Computed values

Q: What does RPBE//r2SCAN+rVV10 give for the reaction AsH3(g) → AsH2* + H* (dissociative adsorption; AsH2 goes to the Al atom and H to the N atom) at two top atoms that face each other across a trough (bare Al and bare N) on clean (10-10) AlN (in-plane supercell area of 1.23 nm²) (remark: r2SCAN+rVV10 missed its lab check on barriers)?
A: The Ea (from the adsorbed state) is 0.32 eV, the E(TS) − E(separated reactants) is -0.08 eV and the activation barrier for the reverse reaction is 1.29 eV.